Calculated properties

H interstitial near the amorphous La2O3/amorphous SiO2 interface, z = 1.6 Å into a-La2O3 (z = 0 at interface 1), bonding neighbors: q = +1, 1 La + 1 O, and q = -1, 3 La; HISS (remark: one site in one model; shallow levels aren't counted; its depth differs with its charge); thermodynamically stable charge state with E_F at the valence band maximum of amorphous La2O3: 1 e; q(E_F = E_CBM), a-La2O3: -1 e